DFT results

With r2SCAN+rVV10, we obtain for the (102) face of AgMg₂AlTe₄ (I4̄2m, tetragonal) a surface energy of 0.47 J/m².
Calculations on the (021) face of ZrCoCu (Cmcm, orthorhombic) (no spin) with r²SCAN yield a surface energy of 2.04 J/m².
Calculations on the (011̄5) face of Mg₃MnNi₈ (R3m, rhombohedral) with r²SCAN yield a surface energy of 1.92 J/m².
Calculations on the (131) face of YHf₅N₆ (C2/m, monoclinic) with r²SCAN yield a surface energy of 1.57 J/m².
With r²SCAN, we obtain for the (0001) face of delta-tungsten mononitride a surface energy of 0.06 J/m².
Calculations on the (101) face of perovskite SrIrO₃ with r²SCAN yield a surface energy of 1.30 J/m².
Calculations on the (110) face of HfCuGe₂ (P4/nmm, tetragonal) with r²SCAN yield a surface energy of 1.65 J/m².
With r2SCAN+rVV10, we obtain for the (150) surface of NaTlBi4 (Cmcm) a surface energy of 0.40 J/m².
Calculations on the (0001) face of Sc₂TeI₂ (R3̄m, rhombohedral) with r2SCAN+D4 yield a surface energy of 0.09 J/m².
Calculations on the (310) face of Ca₃NF₃ (Pm3̄m, cubic) with r2SCAN+rVV10 yield a surface energy of 0.97 J/m².
Calculations on the (210) surface of Sc2Ge (Pnma) with r²SCAN yield a surface energy of 1.33 J/m².
Calculations on the (001) face of Sr₈V₆O₁₉ (Amm2, orthorhombic) with r²SCAN yield a surface energy of 0.73 J/m².
With r²SCAN, we obtain for the (001) face of Y₄Al₄O₁₁ (P1, triclinic) (remark: may be polar) a surface energy of 1.79 J/m².
With r²SCAN, we obtain for the (110) face of Ti₄MnBi₂ (I4/mcm, tetragonal) (no spin) a surface energy of 0.85 J/m².
Calculations on the (01-12) surface of Ru4Ir3 (R-3m) with r²SCAN yield a surface energy of 3.00 J/m².
Calculations on the (331) face of Li₂MgGe (F4̄3m, cubic) with r2SCAN+rVV10 yield a surface energy of 0.90 J/m².